Computed values

compound; symmetry; case; functional; remark; result
Y2O3 with an amorphous structure; -; one He atom, at one cell's bottleneck, in a ring of 3 Y and 3 O atoms, centred 1.92 Å from the nearest atom of the undisturbed glass, closest contact He to O 2.08 Å; PBE0-D3(BJ) on r²SCAN+rVV10 geometries; "not checked against measurements; a learned potential made the glass; bonds of the glass change"; "gas permeation barrier, taken as the maximum insertion energy along the easiest path through the glass with respect to the free gas 1.30 eV; energy barrier for diffusion along the easiest path through the glass (highest point minus lowest-energy site) 0.89 eV"
solid C18H45B3N6 (SMILES CC(C)N(B1NB(N(C(C)C)C(C)C)NB(N(C(C)C)C(C)C)N1)C(C)C); -; molecular crystal, space group Cc, Z = 2 per primitive cell; rev-vdW-DF2; -; "average B–N bond length 1.445 Å; shortest B···H contact between neighbouring molecules 2.73 Å; min. intermol. H-H dist. 2.06 Å; shortest C···H contact between neighbouring molecules 2.77 Å"
step MoI4* + Al* → MoI3* + AlI* on Mo(110) with a preadsorbed Al coverage of 14.3 nm⁻²; -; lateral cell area: 1.12 nm²; rev-vdW-DF2; -; "Mo-I bond length in the transition state (breaking bond) 3.53 Å; I-Al bond length in the transition state (forming bond) 2.70 Å; imaginary frequency of the transition state (magnitude, rigid slab) 43 cm-1; net QTAIM charge on the adsorbate in the transition state -2.21 e; ZPE(TS) − ZPE(reactant state) -0.01 eV"
single O vacancy in the near-interface region of an amorphous Al2O3/(-201)-oriented β-Ga2O3 structure; -; interface 1, depth 3.4 Å into a-Al2O3, 3 aluminum neighbors; HISS; "one site in one model; shallow levels aren't counted; a lower structure may be missing"; "favored defect charge state with the Fermi level at EV of β-Ga2O3 2 e; stable charge state q for EF at conduction-band minimum of β-Ga2O3 0.00 e"
CH3OH* dissociation to CH3O* and H* on the Ir(111) surface at a Cp precoverage of 1.9 nm⁻²; -; lateral cell area: 1.61 nm²; rev-vdW-DF2; "this method missed its lab check on clean surfaces' barriers; the layer has a lower arrangement that the search missed"; "energy barrier for the surface reaction from the adsorbed initial state 0.61 eV; reverse barrier referenced to the products adsorbed separately 0.67 eV"
cubic Mo3Si; Pm-3n, cubic; point defect Ti(i); RPBE on r²SCAN geometries; "not checked against measurements; it pushes an atom of Mo off its site"; E_sol(Ti) vs. bulk Ti 6.06 eV
CH3C adsorbed on the η2-phase CuAl (001) surface, Al/Cu-terminated, in the b < c < a cell setting; -; lateral cell area: 1.23 nm²; rev-vdW-DF2; -; "work function Φ at 0.8 nm⁻² 4.02 eV; average net Bader charge on each adsorbate at 0.8 nm^-2 -1.60 e; work function Φ at 4.1 nm⁻² 3.88 eV; average net Bader charge on each adsorbate at 4.1 nm^-2 -1.61 e"
amorphous In-Ga-Zn-O (In:Ga:Zn = 5:1:6); -; "Ga atom (bonded to 5 O; 3.66 Å from the defect) at an O vacancy with one H 2.7 Å away (charge -1; as H on metal; the missing O was bonded to 1 In and 3 Zn; the metals nearest to the vacant site are Zn at 1.6 Å, Zn at 1.8 Å, In at 2.0 Å, Zn at 2.2 Å and Zn at 3.1 Å)"; LAK on r²SCAN geometries; "such values missed their lab check; a learned potential made the glass; it may ionize in a larger cell; metals trap two of the electrons, and in HSE06 such forms are almost never as stable as charge +1"; ⁷¹Ga NMR quadrupolar coupling parameter C_Q -22.1 MHz
rutile SnO2; -; point defect Cr(Sn), charge +1, spin 1/2, about D2h symmetry, nucleus: O with 3 Sn at 2.04 to 2.09 Å, 3.79 Å from the atom with the most spin, mean of 4 alike; r²SCAN on HSE06 geometries; "the ground state is unsure; in a test radical the isotropic part was over 25% off the all-electron value"; "isotropic ¹⁷O hyperfine constant A_iso -4.21 MHz; anisotropic ¹⁷O hyperfine coupling constant b (A∥ = a + 2b) -0.96 MHz"
Q³ α-cristobalite SiO2(101) surface (4.9 SiOH nm⁻²); -; "band of the Sn-O stretch of OH bonded to Sn (the lower in wavenumber of 2 such; one mode per cell) at the reacting site before the step Sn-O-H* + HfCl4 → Sn-O-HfCl3* + HCl (earlier: SnCl4 binds at O-H and loses Cl as HCl, then H2O replaces the grafted group's Cl with OH, releasing HCl (three times)), A_cell = 1.6 nm²"; rev-vdW-DF2; such values missed their lab check in r2SCAN+rVV10; harmonic frequency 521 cm-1
added Rh atom in a-TeO2; -; q = +3, midgap Fermi level, mean over the most stable site in each supercell; DD-PBE0 on r²SCAN geometries; "not checked against measurements; a learned potential made the glass"; formation energy with μ_Rh set to the energy of an isolated Rh atom -3.31 eV
step CH3OH* + F* → CH3O* + HF* on Ru(0001) with a preadsorbed F coverage of 11.8 nm⁻²; -; lateral cell area: 1.02 nm²; harmonic transition-state theory on RPBE//rev-vdW-DF2; only an estimate, as no saddle converged; "log10 of the forward reaction rate per site in s⁻¹ at unit coverages and 200 °C -0.4; log10 of the forward reaction rate per site in s⁻¹ at unit coverages and 300 °C 1.9; log10 of the forward reaction rate per site in s⁻¹ at unit coverages and 400 °C 3.6"
aqueous conversion of [Ta(C2H4O2)(OH)4]⁻ (distorted octahedral, singlet, ligand bound by 2 alcohol O) to [Ta(C2H5O2)(OH)5]⁻ (octahedral, singlet, ligand bound by 1 alcohol O, protonated at alcohol O); -; "balanced by liquid water; ligand, in any protonation state: ethylene glycol"; PBE0-D3(BJ)/SMD//B3LYP-D4 with no outer waters; not checked against measurements; ΔG⦵ at 25 °C 15.5 kJ/mol
reaction ZrI4* + H* → ZrI3* + HI* on Al-terminated D023-ZrAl3(110); -; -; optB88-vdW//rev-vdW-DF2; this method puts whole depositions too far uphill; reaction energy relative to isolated adsorbed species, without coadsorbate interactions 1.97 eV
precursor complex in the gas-phase ligand metathesis of IrH2F4 with AlH3 giving IrH3F3 and AlH2F; -; S = 1/2; ωB97X-D3(BJ); -; "F–Al bond length (additional bond between the reactants) 1.84 Å; Mayer bond order (MBO) of the additional F–Al bond linking the reactants 0.60; Hirshfeld fragment charge (first reactant) -0.13 e; integrated spin density on the atoms of reactant 1 0.03"
the reaction Ni(iPr-amd)2* → Ni(iPr-amd)* + iPr-amd* on Al/Ni-terminated NiAl(110) precovered with 7.3 CH3 per nm²; -; 1.64 nm² cell, iPr-amd: N,N'-diisopropylacetamidinate; harmonic transition-state theory on optB88-vdW//rev-vdW-DF2; "the same calculation in rev-vdW-DF2 missed its lab check on clean surfaces' barriers; the barrier may be too high, as the path starts above the reactants' lowest state; only an estimate, as no saddle converged; may be too fast, as any rise to the separated fragments isn't counted"; "log10 k_fwd (s⁻¹) at 200 °C -16.7; log10 k_fwd (s⁻¹) at 300 °C -11.8; log10 k_fwd (s⁻¹) at 400 °C -8.3; common logarithm of the reaction probability per surface collision from the gas phase at 300 °C, layer blocking not included -18.8"